clean Si(001)-(2×1) terraces separated by rebonded SB steps, reaction SiH4(g) → SiH3* + H* (dissociative adsorption) at two neighbouring rebonded atoms at a step's foot (bare Si and bare Si), 4.73 nm² surface cell | rev-vdW-DF2//r2SCAN+rVV10 (remark: r2SCAN+rVV10 missed its lab check on barriers; a structure isn't fully relaxed; its electronic state is in doubt; the steps were kept buckled, though a level form with spins is lower in some methods) | activation energy of the reverse reaction: 1.92 eV